Task: estimate the SevenNet-0 (machine-learned potential) result for rock-salt NpS (under biaxial strain of +0.8% in the (001) plane).
Answer: E(ε) − E(0) 1.702 meV atom⁻¹ and mean in-plane normal stress in the tension-positive convention 1.593 GPa

Q: What does PET-OMAD-S (machine-learned potential) give for Au2CuIn (Pmmn)?
A: The shear modulus (VRH average) is 22.48 GPa, the modulus of elasticity (Hill average) is 63.05 GPa, the Poisson's ratio (Voigt–Reuss–Hill average) is 0.402, the vL (polycrystal) is 3.104 km/s, the shear sound speed (polycrystalline) is 1.255 km/s and the θD from the mean sound velocity is 165.7 K.

Task: estimate the MACE-MPA-0+D3(BJ) (machine-learned potential) result for ordered AlAs0.875Sb0.125 (R3, #146).
Answer: atomic volume 21.6 Å³ per atom

Q: What does HSE06+D3 give for CO2 phase I (under 1.5 GPa)?
A: The computed lowest direct bandgap is 8.730 eV.